First-principles data

Q: What does DFT-r2SCAN give for tetragonal VMn5Ga4 (space group P4/mmm, No. 123)?
A: The incompressibility is 83 GPa.